Relaxed structures from a DFT study of Pt on S's site in free-standing monolayer 1T-SnS2

They can include metastable forms and reference structures, such as a clean host or a free molecule. Learned potentials proposed many of the starting structures, and made any amorphous part.

A slab (PtS71Sn36, charge +2), relaxed in r2SCAN+rVV10:
108
Lattice="21.931 0 0 -10.9655 18.9928 0 0 0 19" pbc="T T F"
S -0.068 4.376 7.66
S 1.921 0.738 7.84
S 3.856 4.314 7.909
S 18.128 4.345 7.99
S 16.295 7.508 8.116
S 5.519 1.027 8.241
S 16.436 1.013 8.211
S 20.234 0.971 8.18
S 7.334 4.21 8.227
S 14.558 4.242 8.208
S 5.524 7.432 8.225
S 9.146 1.029 8.306
S 12.78 1.034 8.289
Sn 1.841 3.061 8.329
S 10.944 4.223 8.273
S 1.823 7.385 8.269
S 9.143 7.422 8.267
S 12.736 7.427 8.254
S 7.319 10.606 8.34
S 10.947 10.608 8.332
S 14.591 10.609 8.314
S -7.282 16.808 8.297
S -3.63 16.839 8.338
S 3.665 16.845 8.342
S -1.79 7.213 8.409
S -3.621 10.505 8.364
S -0.011 10.485 8.399
S 3.646 10.552 8.361
S -5.459 13.685 8.361
S -1.807 13.667 8.387
S 1.829 13.676 8.391
S 5.498 13.733 8.384
S 9.16 13.801 8.403
S 12.775 13.757 8.367
S 0.011 16.842 8.353
S 7.355 16.897 8.366
S 10.993 17.066 8.495
Sn 19.934 3.158 9.079
Sn 18.021 6.466 9.457
Sn 5.491 3.138 9.639
Sn 16.35 3.125 9.614
Sn 3.735 6.352 9.621
Sn 9.126 3.152 9.745
Sn 12.745 3.152 9.73
Sn 7.342 6.332 9.692
Sn 10.94 6.341 9.739
Sn 14.529 6.35 9.675
Sn -7.268 18.927 9.659
Sn 3.645 18.975 9.749
Sn 18.28 0.01 9.755
Sn 0.149 6.211 9.752
Sn 1.842 9.479 9.839
Sn 5.506 9.528 9.784
Sn 9.133 9.524 9.784
Sn 12.758 9.532 9.768
Sn 16.397 9.564 9.763
Sn -3.643 12.646 9.845
Sn -7.326 12.696 9.822
Sn 7.336 12.714 9.847
Sn 10.958 12.705 9.847
Sn -5.456 15.802 9.814
Sn -1.809 15.804 9.835
Sn 1.837 15.81 9.837
Sn 5.498 15.842 9.842
Sn -9.142 15.855 9.833
Sn -3.623 18.961 9.777
Sn 0.004 18.971 9.79
Sn -1.818 9.464 9.881
Sn 0.01 12.638 9.872
Sn 3.671 12.664 9.853
Sn 9.195 15.925 9.891
Sn 0.165 0.285 10.039
Pt 1.232 2.941 10.817
S 18.305 2.237 10.946
S 3.403 2.093 11.002
S -0.845 4.076 11.021
S 16.522 5.273 11.048
S 2.011 5.194 11.14
S 5.464 5.22 11.092
S 7.238 2.116 11.194
S 10.943 2.117 11.229
S 14.615 2.142 11.174
S 9.122 5.271 11.199
S 12.801 5.276 11.191
S -3.701 8.32 11.18
S 3.67 8.357 11.216
S 7.299 8.403 11.216
S 10.957 8.434 11.23
S 14.616 8.413 11.186
S -5.476 17.968 11.22
S 5.492 18.002 11.246
S -0.009 8.273 11.269
S -5.487 11.586 11.288
S -1.829 11.553 11.333
S 1.831 11.554 11.323
S 5.497 11.602 11.297
S 9.138 11.611 11.295
S 12.795 11.607 11.28
S -7.292 14.785 11.289
S -3.642 14.759 11.303
S 0.01 14.757 11.317
S 3.665 14.778 11.312
S 7.335 14.843 11.322
S 10.991 14.814 11.34
S -1.816 17.939 11.273
S -8.995 17.96 11.284
S 1.842 17.954 11.261
S 9.162 18.14 11.31

A slab (PtS71Sn36, charge +2), relaxed in r2SCAN+rVV10:
108
Lattice="21.931 0 0 -10.9655 18.9928 0 0 0 19" pbc="T T F"
S -0.094 4.213 7.453
S 1.959 0.705 7.888
S 3.825 4.326 8.04
S 18.105 4.379 8.003
S 20.222 0.91 8.176
S 16.429 1.002 8.248
S 16.32 7.516 8.215
S 5.528 1.023 8.315
Sn 1.789 3.045 8.325
S 7.319 4.208 8.323
S 14.567 4.245 8.279
S 12.742 7.422 8.336
S 9.149 1.026 8.386
S 12.78 1.031 8.359
S 10.943 4.22 8.352
S 5.477 7.417 8.364
S 9.13 7.413 8.357
S 7.303 10.587 8.436
S 10.945 10.594 8.412
S 14.599 10.601 8.405
S 12.78 13.741 8.439
S -7.27 16.791 8.366
S -3.623 16.831 8.422
S 0.014 16.834 8.44
S 3.662 16.832 8.416
S 7.35 16.878 8.42
S 1.743 7.313 8.512
S -3.605 10.496 8.485
S 3.626 10.525 8.493
S -5.451 13.673 8.451
S -1.799 13.653 8.498
S 1.824 13.658 8.501
S 5.489 13.715 8.471
S 9.156 13.782 8.471
S 10.997 17.033 8.527
S -1.718 7.166 8.637
S -0.009 10.452 8.569
Sn 20.009 3.182 8.897
Sn 18.033 6.456 9.559
Sn 5.472 3.124 9.73
Sn 16.385 3.113 9.654
Sn -7.267 18.923 9.719
Sn 18.296 0.02 9.785
Sn 9.125 3.147 9.827
Sn 12.759 3.148 9.802
Sn 3.72 6.322 9.803
Sn 7.336 6.32 9.792
Sn 10.942 6.332 9.819
Sn 14.539 6.342 9.756
Sn 3.657 18.975 9.808
Sn 5.506 9.516 9.904
Sn 9.132 9.515 9.87
Sn 12.758 9.524 9.851
Sn 16.394 9.562 9.87
Sn -7.329 12.692 9.906
Sn 7.337 12.708 9.928
Sn 10.957 12.697 9.917
Sn -9.142 15.849 9.892
Sn -5.457 15.801 9.897
Sn -1.807 15.806 9.927
Sn 1.842 15.813 9.926
Sn 5.506 15.846 9.913
Sn 9.197 15.922 9.944
Sn -3.623 18.959 9.856
Sn 0.01 18.971 9.868
Sn 0.169 0.275 10.03
Sn -1.839 9.475 10.045
Sn 1.854 9.497 10.015
Sn 0.009 12.644 10.002
Sn -3.647 12.65 9.952
Sn 3.676 12.669 9.961
Sn 0.157 6.315 10.162
Pt 1.238 2.942 10.838
S 18.37 2.257 10.922
S -0.839 4.055 10.944
S 3.401 2.076 11.082
S 16.539 5.254 11.123
S 14.643 2.142 11.228
S 5.481 5.197 11.217
S 7.238 2.108 11.277
S 10.954 2.116 11.304
S 9.129 5.262 11.285
S 12.81 5.268 11.267
S -3.721 8.32 11.305
S 7.305 8.393 11.32
S 10.958 8.424 11.312
S 14.611 8.401 11.276
S -9.015 17.965 11.328
S -5.482 17.967 11.294
S 1.855 17.962 11.336
S 5.512 18.014 11.298
S 9.179 18.146 11.338
S 2.047 5.148 11.381
S 3.671 8.357 11.373
S -5.496 11.59 11.387
S 5.502 11.603 11.398
S 9.139 11.605 11.375
S 12.79 11.601 11.36
S -7.299 14.785 11.366
S -3.645 14.767 11.397
S 0.014 14.772 11.421
S 3.677 14.791 11.401
S 7.342 14.844 11.39
S 10.989 14.811 11.4
S -1.813 17.943 11.356
S -0.02 8.369 11.547
S -1.839 11.576 11.468
S 1.84 11.582 11.463

A slab (PtS71Sn36), relaxed in r2SCAN+rVV10:
108
Lattice="21.931 0 0 -10.9655 18.9928 0 0 0 19" pbc="T T F"
S 1.859 1.036 7.986
S 20.074 1.038 7.989
S -0.002 4.257 7.986
S 5.492 1.054 8.068
S 9.14 1.054 8.079
S 12.792 1.054 8.08
S 16.44 1.054 8.069
S 3.657 4.222 8.055
S 7.309 4.22 8.075
S 10.966 4.22 8.078
S 14.622 4.221 8.076
S 18.274 4.222 8.057
S -1.831 7.394 8.069
S 1.831 7.394 8.068
S 5.482 7.386 8.075
S 9.138 7.386 8.076
S 12.794 7.386 8.077
S 16.45 7.386 8.077
S -3.655 10.554 8.081
S 0 10.556 8.079
S 3.655 10.554 8.08
S 7.309 10.553 8.079
S 10.966 10.552 8.077
S 14.622 10.553 8.08
S -5.481 13.716 8.081
S -1.827 13.717 8.083
S 1.827 13.717 8.083
S 5.481 13.717 8.082
S 9.138 13.72 8.078
S 12.793 13.719 8.077
S -7.305 16.877 8.07
S -3.652 16.881 8.078
S 0 16.882 8.082
S 3.653 16.881 8.079
S 7.306 16.875 8.07
S 10.966 16.882 8.06
Sn 1.81 3.157 9.448
Sn 0.002 0.022 9.455
Sn 3.65 0.004 9.522
Sn 7.309 -0.001 9.543
Sn 10.965 -0.001 9.546
Sn 14.622 -0.002 9.544
Sn 18.282 0.004 9.52
Sn -1.812 3.156 9.454
Sn 5.481 3.161 9.536
Sn 9.137 3.164 9.543
Sn 12.794 3.164 9.544
Sn 16.45 3.162 9.536
Sn -3.651 6.331 9.538
Sn 0.002 6.326 9.521
Sn 3.652 6.332 9.536
Sn 7.309 6.33 9.541
Sn 10.966 6.331 9.542
Sn 14.623 6.33 9.542
Sn -5.481 9.497 9.545
Sn -1.826 9.496 9.544
Sn 1.826 9.497 9.543
Sn 5.482 9.497 9.544
Sn 9.138 9.497 9.542
Sn 12.794 9.497 9.543
Sn -7.309 12.664 9.545
Sn -3.654 12.663 9.549
Sn 0 12.662 9.548
Sn 3.655 12.663 9.548
Sn 7.31 12.664 9.545
Sn 10.966 12.665 9.542
Sn -9.136 15.831 9.538
Sn -5.482 15.83 9.544
Sn -1.828 15.828 9.547
Sn 1.827 15.828 9.548
Sn 5.482 15.83 9.545
Sn 9.136 15.833 9.54
Pt 0.002 2.114 10.981
S 3.635 2.109 10.979
S 7.307 2.112 11.007
S 10.966 2.112 11.011
S 14.625 2.112 11.008
S 18.297 2.108 10.981
S -1.815 5.258 10.982
S 1.816 5.258 10.979
S 5.476 5.272 11.001
S 9.137 5.276 11.007
S 12.795 5.276 11.008
S 16.455 5.272 11.002
S -3.654 8.438 11.009
S 0 8.433 11.001
S 3.654 8.437 11.008
S 7.31 8.44 11.007
S 10.966 8.441 11.008
S 14.622 8.44 11.009
S -5.483 11.606 11.013
S -1.827 11.605 11.013
S 1.828 11.605 11.012
S 5.484 11.606 11.012
S 9.139 11.608 11.008
S 12.792 11.608 11.008
S -7.313 14.776 11.009
S -3.656 14.774 11.013
S 0 14.773 11.014
S 3.656 14.773 11.013
S 7.313 14.775 11.01
S 10.966 14.78 11.004
S -5.489 17.942 11.001
S -1.829 17.939 11.012
S 1.828 17.939 11.012
S 5.49 17.943 11.001
S -9.145 17.957 10.983
S 9.146 17.957 10.983

A slab (PtS71Sn36), relaxed in r2SCAN+rVV10:
108
Lattice="21.931 0 0 -10.9655 18.9928 0 0 0 19" pbc="T T F"
S 1.901 0.783 7.695
S -0.201 4.419 7.695
S 3.806 4.309 7.901
S 5.519 1.042 8.18
S -1.874 7.431 8.168
S 1.834 7.423 8.182
S -3.664 10.564 8.236
S -5.477 13.704 8.236
S -7.296 16.82 8.169
S 9.156 1.052 8.307
S 20.104 1.055 8.287
Sn 1.735 3.112 8.277
S 7.288 4.199 8.27
S 10.958 4.204 8.324
S 14.642 4.201 8.335
S 18.352 4.166 8.337
S 5.452 7.378 8.271
S 9.114 7.373 8.294
S 12.77 7.368 8.293
S 16.421 7.373 8.251
S 10.937 10.543 8.295
S 14.6 10.54 8.254
S 0.007 10.581 8.252
S 3.661 10.569 8.309
S 7.292 10.555 8.326
S -1.809 13.727 8.275
S 1.853 13.738 8.328
S 9.131 13.746 8.338
S 12.767 13.702 8.254
S -3.626 16.874 8.251
S 0.031 16.894 8.327
S 10.957 16.978 8.341
S 12.818 1.055 8.359
S 16.477 1.061 8.377
S 5.495 13.739 8.362
S 3.685 16.899 8.373
S 7.33 16.905 8.379
Sn -0.038 6.337 9.546
Sn -7.324 18.958 9.544
Sn 5.397 3.11 9.656
Sn 3.565 6.284 9.656
Sn 7.267 6.306 9.723
Sn 18.269 6.325 9.685
Sn -1.836 9.505 9.691
Sn 1.811 9.507 9.728
Sn 12.778 9.488 9.74
Sn 16.441 9.495 9.707
Sn -3.657 12.661 9.716
Sn 14.616 12.657 9.708
Sn -5.479 15.816 9.691
Sn 12.785 15.825 9.689
Sn -3.654 18.973 9.726
Sn 10.978 0.002 9.803
Sn 14.654 0.014 9.846
Sn 18.339 0.038 9.83
Sn 0.074 0.184 9.825
Sn -1.631 3.139 9.82
Sn 9.108 3.153 9.77
Sn 12.806 3.166 9.806
Sn 16.515 3.176 9.815
Sn 10.942 6.319 9.765
Sn 14.614 6.323 9.757
Sn 5.457 9.478 9.772
Sn 9.116 9.483 9.767
Sn 0.004 12.67 9.753
Sn 3.662 12.672 9.805
Sn 7.317 12.673 9.809
Sn 10.955 12.661 9.76
Sn -1.818 15.827 9.752
Sn 1.846 15.839 9.814
Sn 5.512 15.85 9.847
Sn 9.18 15.881 9.818
Pt 0.913 2.637 10.61
S 3.344 2.066 10.918
S 1.632 5.027 10.918
S 5.337 5.192 11.114
S -1.798 5.371 11.119
S -0.011 8.398 11.114
S -9.039 17.917 11.121
S -5.525 17.951 11.113
S 7.205 2.097 11.182
S 9.074 5.263 11.221
S 12.776 5.286 11.243
S 16.466 5.31 11.225
S -3.658 8.447 11.153
S 3.59 8.356 11.183
S 7.267 8.392 11.222
S 10.946 8.43 11.223
S 14.618 8.447 11.196
S -5.488 11.604 11.174
S -1.835 11.597 11.185
S 1.815 11.592 11.229
S 9.137 11.587 11.246
S 12.797 11.602 11.198
S -7.306 14.766 11.155
S -3.667 14.771 11.185
S -0.007 14.768 11.239
S 11.004 14.772 11.228
S -1.846 17.935 11.227
S 10.937 2.116 11.258
S 14.651 2.136 11.286
S 18.39 2.147 11.283
S 5.473 11.579 11.26
S 3.664 14.773 11.287
S 7.347 14.786 11.288
S 1.832 17.946 11.286
S 5.526 17.964 11.305
S 9.225 18.019 11.285

A slab (PtS71Sn36, charge +1, net moment 1 μB), relaxed in r2SCAN+rVV10:
108
Lattice="21.931 0 0 -10.9655 18.9928 0 0 0 19" pbc="T T F"
S 1.915 0.742 7.714
S -0.198 4.362 7.692
S 3.8 4.307 7.869
S 18.221 4.226 8.148
S -1.852 7.409 8.148
S 5.507 1.033 8.179
S 7.299 4.208 8.231
S 1.842 7.41 8.161
S 5.465 7.387 8.243
S 16.405 7.397 8.205
S -3.659 10.553 8.234
S 0.015 10.567 8.249
S -7.293 16.798 8.192
S 9.15 1.047 8.293
S 12.809 1.05 8.333
S 16.479 1.045 8.33
S 20.172 1.038 8.266
Sn 1.771 3.065 8.254
S 10.946 4.209 8.296
S 14.6 4.208 8.278
S 9.119 7.388 8.275
S 12.761 7.383 8.27
S 3.667 10.57 8.297
S 7.303 10.571 8.321
S 10.941 10.559 8.3
S 14.597 10.551 8.256
S -5.473 13.694 8.252
S -1.807 13.717 8.279
S 1.856 13.731 8.325
S 12.767 13.713 8.282
S -3.631 16.864 8.259
S 0.029 16.884 8.32
S 5.506 13.746 8.361
S 9.145 13.767 8.36
S 3.689 16.89 8.361
S 7.352 16.916 8.383
S 10.971 17.021 8.407
Sn -1.833 3.204 9.475
Sn -0.004 6.354 9.541
Sn 5.431 3.125 9.603
Sn 3.6 6.305 9.63
Sn 18.243 6.344 9.609
Sn -7.304 18.921 9.558
Sn 9.11 3.154 9.748
Sn 16.442 3.169 9.733
Sn 7.284 6.317 9.698
Sn 10.941 6.325 9.746
Sn 14.597 6.331 9.715
Sn -1.83 9.505 9.68
Sn 1.823 9.515 9.72
Sn 12.775 9.495 9.739
Sn 16.436 9.497 9.697
Sn -3.65 12.654 9.724
Sn 14.619 12.653 9.727
Sn -5.468 15.8 9.711
Sn 12.793 15.816 9.734
Sn -3.643 18.967 9.725
Sn 14.64 0.006 9.816
Sn 18.321 0.027 9.826
Sn 12.779 3.165 9.774
Sn 5.471 9.493 9.757
Sn 9.122 9.493 9.764
Sn 0.009 12.669 9.754
Sn 3.669 12.676 9.802
Sn 7.325 12.685 9.816
Sn 10.959 12.666 9.784
Sn -1.814 15.821 9.756
Sn 1.846 15.834 9.809
Sn 5.511 15.851 9.846
Sn 0.009 18.988 9.789
Sn 0.126 0.203 9.931
Sn 9.191 15.89 9.851
Pt 1.049 2.691 10.643
S 3.338 2.06 10.938
S 1.675 5.049 10.926
S -1.765 5.215 10.995
S 5.346 5.183 11.081
S 16.481 5.294 11.148
S -3.636 8.397 11.129
S -0.009 8.376 11.109
S -5.509 17.955 11.129
S 7.194 2.104 11.162
S 10.931 2.116 11.239
S 14.643 2.14 11.245
S 18.397 2.203 11.153
S 9.075 5.262 11.199
S 12.782 5.283 11.214
S 3.596 8.355 11.165
S 7.266 8.391 11.208
S 10.948 8.426 11.217
S 14.627 8.432 11.18
S -5.472 11.58 11.183
S -1.827 11.577 11.187
S 1.819 11.583 11.226
S 12.803 11.596 11.214
S -7.288 14.755 11.185
S -3.655 14.762 11.199
S -0.003 14.763 11.241
S -8.998 17.902 11.178
S -1.84 17.935 11.226
S 5.475 11.584 11.257
S 9.136 11.589 11.257
S 3.664 14.776 11.285
S 7.344 14.805 11.3
S 11.006 14.777 11.266
S 1.833 17.948 11.272
S 5.515 17.98 11.294
S 9.21 18.061 11.308

A slab (PtS71Sn36, charge +1, net moment 1 μB), relaxed in r2SCAN+rVV10:
108
Lattice="21.931 0 0 -10.9655 18.9928 0 0 0 19" pbc="T T F"
S 20.071 1.033 7.941
S 1.867 1.035 7.96
S 3.693 4.24 8.021
S 18.236 4.245 8.001
S 0.005 4.261 7.951
S 10.97 16.837 8.011
S 5.495 1.057 8.089
S 9.136 1.054 8.117
S 12.786 1.055 8.104
S 16.434 1.058 8.062
S 7.316 4.221 8.094
S 10.962 4.219 8.101
S 14.61 4.224 8.08
S -1.836 7.397 8.074
S 1.837 7.395 8.076
S 5.488 7.389 8.087
S 9.139 7.385 8.095
S 12.79 7.388 8.094
S 16.442 7.394 8.085
S 7.31 10.55 8.095
S 10.967 10.549 8.095
S -3.657 10.556 8.115
S -0.002 10.553 8.108
S 3.654 10.552 8.104
S 14.622 10.554 8.106
S -5.482 13.717 8.122
S -1.831 13.718 8.124
S 1.823 13.716 8.113
S 5.48 13.713 8.099
S 9.138 13.708 8.081
S 12.797 13.71 8.093
S -7.305 16.871 8.089
S -3.657 16.882 8.121
S -0.005 16.882 8.119
S 3.65 16.881 8.097
S 7.307 16.868 8.063
Sn 20.061 3.189 9.335
Sn 10.964 18.944 9.347
Sn 1.869 3.189 9.36
Sn 5.502 3.165 9.547
Sn 16.427 3.165 9.524
Sn -3.666 6.348 9.532
Sn 0 6.343 9.513
Sn 3.665 6.348 9.539
Sn -9.129 15.81 9.544
Sn 9.127 15.809 9.528
Sn -7.301 18.987 9.527
Sn 7.298 18.986 9.499
Sn 9.143 3.165 9.574
Sn 12.787 3.165 9.564
Sn 7.316 6.334 9.559
Sn 10.965 6.332 9.564
Sn 14.614 6.334 9.554
Sn -5.486 9.501 9.573
Sn -1.828 9.504 9.572
Sn 1.826 9.504 9.569
Sn 5.485 9.501 9.564
Sn 9.138 9.496 9.561
Sn 12.792 9.496 9.566
Sn -7.308 12.657 9.578
Sn -3.654 12.663 9.591
Sn -0.001 12.664 9.585
Sn 3.652 12.663 9.573
Sn 7.307 12.657 9.56
Sn 10.965 12.655 9.557
Sn -5.477 15.824 9.586
Sn -1.826 15.826 9.593
Sn 1.824 15.826 9.579
Sn 5.475 15.823 9.557
Sn -3.65 18.989 9.583
Sn -0.001 18.99 9.583
Sn 3.648 18.988 9.559
Pt -0.01 2.11 10.829
S 18.341 2.111 10.936
S -1.798 5.214 10.943
S 9.167 17.992 10.941
S 3.589 2.114 10.962
S 7.292 2.115 11.04
S 10.968 2.113 11.044
S 14.642 2.111 11.02
S 1.795 5.222 10.954
S 5.461 5.267 11.01
S 9.132 5.276 11.032
S 12.8 5.273 11.027
S 16.47 5.26 10.997
S -3.648 8.419 11.031
S 0 8.416 11.019
S 3.648 8.426 11.029
S 7.306 8.438 11.028
S 10.964 8.441 11.03
S 14.624 8.433 11.031
S 1.829 11.601 11.044
S 5.485 11.607 11.035
S 9.137 11.613 11.025
S 12.787 11.611 11.034
S -7.326 14.787 11.042
S 3.662 14.776 11.037
S 7.319 14.788 11.019
S 10.96 14.796 11.004
S 1.836 17.94 11.042
S 5.503 17.949 11.005
S -9.178 17.994 10.957
S -5.505 17.95 11.034
S -5.486 11.603 11.051
S -1.826 11.599 11.052
S -3.659 14.774 11.059
S 0.003 14.772 11.054
S -1.83 17.941 11.055

A slab (PtS71Sn36, charge +2), relaxed in HSE06:
108
Lattice="21.9573 0 0 -10.9787 19.0156 0 0 0 19" pbc="T T F"
S -0.047 4.371 7.669
S 1.931 0.736 7.821
S 3.862 4.319 7.902
S 18.163 4.341 7.999
S 16.311 7.52 8.113
S 5.529 1.026 8.229
S 16.457 1.006 8.235
S 20.258 0.967 8.204
S 7.352 4.218 8.217
S 14.585 4.243 8.215
S 5.527 7.442 8.241
S 9.164 1.025 8.304
S 12.801 1.029 8.302
Sn 1.861 3.05 8.314
S 10.964 4.227 8.272
S 1.825 7.386 8.295
S 9.154 7.434 8.274
S 12.752 7.437 8.257
S 10.958 10.622 8.346
S 14.609 10.622 8.322
S -7.292 16.82 8.294
S -3.627 16.853 8.339
S -1.788 7.204 8.435
S -3.62 10.514 8.38
S -0.008 10.489 8.434
S 3.65 10.562 8.398
S 7.324 10.62 8.367
S -5.462 13.697 8.367
S -1.8 13.676 8.408
S 1.837 13.686 8.428
S 5.506 13.749 8.425
S 9.168 13.82 8.433
S 12.787 13.774 8.381
S 0.02 16.855 8.372
S 3.675 16.858 8.376
S 7.365 16.92 8.405
S 11.004 17.091 8.521
Sn 19.972 3.159 9.07
Sn 18.034 6.478 9.439
Sn 5.506 3.14 9.6
Sn 16.372 3.123 9.612
Sn 3.739 6.352 9.617
Sn -7.279 18.946 9.627
Sn 9.141 3.153 9.724
Sn 12.763 3.154 9.719
Sn 7.351 6.337 9.678
Sn 10.953 6.348 9.725
Sn 14.545 6.357 9.663
Sn 18.303 0.013 9.776
Sn 0.152 6.205 9.757
Sn 5.513 9.536 9.797
Sn 9.145 9.534 9.783
Sn 12.773 9.544 9.76
Sn 16.417 9.58 9.758
Sn -7.335 12.713 9.814
Sn -3.646 12.66 9.842
Sn 10.971 12.72 9.849
Sn -5.461 15.821 9.799
Sn -1.809 15.82 9.831
Sn -9.151 15.875 9.831
Sn -3.625 18.981 9.756
Sn 0.007 18.991 9.783
Sn 3.651 18.995 9.756
Sn -1.822 9.471 9.894
Sn 1.845 9.485 9.86
Sn 0.011 12.649 9.89
Sn 3.677 12.676 9.879
Sn 7.347 12.729 9.864
Sn 1.841 15.826 9.852
Sn 5.508 15.861 9.868
Sn 9.21 15.948 9.91
Sn 0.174 0.284 10.049
Pt 1.232 2.928 10.807
S 3.407 2.09 10.944
S 18.324 2.246 10.935
S -0.835 4.067 11.005
S 16.542 5.286 11.02
S 2.004 5.169 11.114
S 5.469 5.209 11.057
S 7.247 2.119 11.151
S 10.955 2.121 11.199
S 14.629 2.149 11.157
S 9.133 5.273 11.166
S 12.815 5.283 11.161
S -3.716 8.331 11.158
S 3.675 8.352 11.21
S 7.31 8.404 11.2
S 10.973 8.44 11.206
S 14.634 8.421 11.159
S -5.483 17.992 11.179
S -1.82 17.963 11.247
S 5.497 18.028 11.249
S -0.012 8.269 11.262
S -5.495 11.603 11.267
S -1.835 11.565 11.326
S 1.831 11.562 11.328
S 5.506 11.609 11.3
S 9.154 11.621 11.287
S 12.813 11.62 11.259
S -7.295 14.803 11.264
S -3.648 14.778 11.279
S 0.006 14.775 11.311
S 3.669 14.795 11.319
S 11.012 14.832 11.331
S 7.349 14.861 11.326
S -8.989 17.981 11.262
S 1.841 17.979 11.251
S 9.183 18.17 11.309

A slab (PtS71Sn36, charge +2), relaxed in HSE06:
108
Lattice="21.9573 0 0 -10.9787 19.0156 0 0 0 19" pbc="T T F"
S 0.061 4.133 7.263
S 2.02 0.676 7.959
S 3.863 4.344 8.187
S 18.118 4.352 8.206
S 20.2 0.935 8.392
Sn 1.867 3.004 8.371
S 16.334 7.513 8.419
S 5.563 1.026 8.471
S 7.349 4.222 8.514
S -7.272 16.793 8.515
S 9.174 1.028 8.597
S 12.801 1.029 8.624
S 16.425 1.004 8.566
S 10.979 4.222 8.584
S 14.64 4.22 8.577
S 5.477 7.43 8.567
S 9.144 7.424 8.566
S 12.764 7.419 8.555
S 7.308 10.611 8.646
S 10.954 10.61 8.608
S 14.615 10.609 8.593
S -5.454 13.686 8.63
S 12.788 13.761 8.614
S -3.614 16.847 8.608
Sn -1.747 3.29 8.664
S 1.733 7.303 8.716
S -3.608 10.511 8.675
S 3.626 10.544 8.709
S -1.793 13.666 8.704
S 1.826 13.677 8.732
S 5.493 13.757 8.709
S 9.153 13.822 8.678
S 0.022 16.856 8.671
S 3.662 16.864 8.683
S 7.346 16.975 8.709
S 10.997 17.075 8.703
S -1.719 7.149 8.84
S -0.009 10.452 8.784
Sn 18.057 6.448 9.734
Sn -7.273 18.941 9.821
Sn 5.49 3.123 9.873
Sn 12.776 3.149 10.049
Sn 16.421 3.075 10.014
Sn 9.139 3.151 10.024
Sn 3.713 6.326 9.981
Sn 7.342 6.331 9.975
Sn 10.956 6.343 10.023
Sn 14.56 6.344 9.977
Sn 12.772 9.539 10.031
Sn 16.414 9.573 10.045
Sn -9.154 15.881 10.039
Sn -3.625 18.98 10.026
Sn 18.281 0.078 10.13
Sn 5.513 9.532 10.094
Sn 9.142 9.534 10.054
Sn -7.341 12.713 10.069
Sn -3.657 12.669 10.126
Sn 7.347 12.738 10.129
Sn 10.966 12.726 10.087
Sn -5.464 15.821 10.052
Sn -1.811 15.826 10.119
Sn 9.204 15.971 10.142
Sn 0.006 18.996 10.09
Sn 3.647 18.997 10.09
Sn 0.163 0.29 10.159
Sn -1.854 9.499 10.235
Sn 1.857 9.517 10.214
Sn 0.006 12.664 10.208
Sn 3.68 12.692 10.175
Sn 1.84 15.833 10.156
Sn 5.509 15.88 10.164
Sn 0.152 6.345 10.371
S -0.848 3.999 10.846
Pt 1.229 2.927 10.878
S 3.392 2.073 11.158
S 18.301 2.222 11.31
S 16.587 5.301 11.338
S 7.23 2.112 11.43
S 5.465 5.188 11.365
S 14.63 8.427 11.45
S -9.013 18.009 11.435
S -5.504 17.994 11.419
S 10.938 2.123 11.511
S 14.599 2.14 11.507
S 2.009 5.099 11.516
S 9.125 5.274 11.463
S 12.814 5.292 11.476
S -3.724 8.34 11.461
S 3.66 8.355 11.543
S 7.307 8.405 11.49
S 10.968 8.448 11.485
S -5.508 11.61 11.54
S 9.156 11.629 11.543
S 12.804 11.629 11.512
S -7.312 14.813 11.503
S 11.013 14.849 11.55
S -1.836 17.963 11.536
S 9.246 18.196 11.53
S -1.85 11.593 11.642
S 5.507 11.612 11.582
S -3.662 14.786 11.555
S -0.003 14.785 11.615
S 3.669 14.793 11.617
S 7.365 14.863 11.589
S 1.826 17.972 11.567
S 5.484 18.001 11.574
S -0.034 8.377 11.737
S 1.833 11.59 11.653
